With r2SCAN meta-GGA, we obtain for the Σ11 (113)[11̄0] symmetric tilt grain boundary in L1₂ Al₃Sc with W at the Sc site (0.9 solute atoms per nm²) (remark: not checked against measurements) an energy of segregation from the same kind of site in bulk Al₃Sc to the most stable site (negative if bound) of -0.88 eV.